r2SCAN with HSE06 band edges gives Pt on the Li site in ferroelectric LiNbO₃ (remark: a charge may not be stable; the carriers may be the host's own; a further charge may be stable) a lowest stable charge of -2 e.

DD-RSH-CAM predicts that Br on the O site in trigonal YOF (remark: the carriers may be the host's own; a charge may not be stable; a further charge may be stable; this method missed its lab check) has a lowest stable charge of -1 e.

DFT-HSE06 gives Ba on the La site in hexagonal La₂O₃ (remark: not checked against measurements) a lowest stable charge of -1 e.

r2SCAN+rVV10 with HSE06 band edges predicts that Si on S's site in Ge4SeS3 (P-1) (an ordered alloy, on the 2i site with 3 Ge neighbours at a mean 2.44 Å) (remark: a further charge may be stable) has a lowest stable charge of -2 e.

DD-RSH-CAM predicts that Na on the Al site in ordered Ga₀.₁₂₅Al₀.₈₇₅N (#8) (alloy with ordered site occupancy, 2a crystallographic site with 4 adjacent nitrogen atoms, 1.90 Å away on average) (remark: a lower state may be missing; a further charge may be stable) has a lowest stable charge of -2 e.

DD-RSH-CAM gives Ir on the Al site in ordered In₀.₂₅Al₀.₇₅As (#215) (atomically ordered alloy) a lowest stable charge of -2 e.

r2SCAN with HSE06 band edges predicts that a Ni interstitial in Si₂CN₄ (#41) (remark: a lower state may be missing; a charge may not be stable; the carriers may be the host's own) has a lowest stable charge of -3 e.

DFT-HSE06 predicts that vanadium on the Ti site in rhombohedral BaTiO₃ (remark: the carriers may be the host's own; a charge may not be stable; this method missed its lab check) has a lowest stable charge of -3 e.

r2SCAN with HSE06 band edges predicts that an Au interstitial in C-type Sc₂O₃ (remark: a lower state may be missing) has a lowest stable charge of -1 e.

r2SCAN with HSE06 band edges gives Re on Zn's site in MgZnO2 (Pmc21) (an ordered alloy) a lowest stable charge of 0.00 e.

DD-RSH-CAM predicts that vanadium (V, which isn't a vacancy) on Al's site in YAG (Y3Al5O12) (Ia-3d) (on the 16a site with 6 O neighbours at a mean 1.92 Å) (remark: a charge may not be stable; the carriers may be the host's own; this method missed its lab check) has a lowest stable charge of -2 e.

DFT-HSE06 gives Y on the W site in 2H-WS₂ (remark: a charge may not be stable; not checked against measurements) a lowest stable charge of -3 e.